First-principles data

GGA-PBEsol predicts that K2TaNbO6 (P4/mmm, No. 123) (P = 4 GPa) (remark: doubtful) has a mh* (harmonic average over directions) of 1.426 m₀.

GLLB-SC gives MgCdS10 (C2/m, No. 12) (remark: doubtful) a mh* (harmonic average over directions) of 0.735 m₀.

MS2 gives Be2LuN2Cl (P-6m2) (remark: doubtful) a mh* (harmonic average over directions) of 1.070 m₀.

RPBE predicts that InGaAlP3 (Cm, No. 8) (-1.5% [010] uniaxial strain) has a mh* (harmonic average over directions) of 0.261 m₀.

GGA-PBE gives In2AlGaSe6 (P1) (on the lattice of In2AlGaS6) a mh* (harmonic average over directions) of 0.301 m₀.

Experimentally, ZnSe (F-43m) has a hole mass of 0.6 m_e (density-of-states). LDA (VWN) gives ZnSe a mh* (harmonic average over directions) of 0.203 m₀.

DFT-LDA gives Sn3GeSi2N8 (Pm) (at 2 GPa) (remark: doubtful) a mh* (harmonic average over directions) of 1.604 m₀.

GGA-PBEsol predicts that GeZnSi2O6 (R3, No. 146) has a mh* (harmonic average over directions) of 1.323 m₀.

GGA-PBE predicts that CdHgBe3Se5 (Imm2, No. 44) (+2.4% [100] uniaxial strain) has a mh* (harmonic average over directions) of 0.288 m₀, an E_strained − E_unstrained of 2.985 meV per atom and a σ_uniaxial (tensile > 0) of 1.802 GPa.

DFT-LDA predicts that demicheleite-(Cl) (BiSCl) (-3% [010] uniaxial strain) has a mh* (harmonic average over directions) of 0.534 m₀, an E_strained − E_unstrained of 3.768 meV per atom and a σ_uniaxial (tensile > 0) of -1.720 GPa.

DFT-LDA predicts that CdIn2Se2Te2 (C2) (-3% uniaxial strain along [100]) has a mh* (harmonic average over directions) of 0.103 m₀, an E_strained − E_unstrained of 5.509 meV per atom and a σ_uniaxial (tensile > 0) of -1.952 GPa.

GGA-PBE predicts that YSc3In2N6 (Cm, No. 8) (-0.75% [100] uniaxial strain) (remark: doubtful) has a mh* (harmonic average over directions) of 0.485 m₀.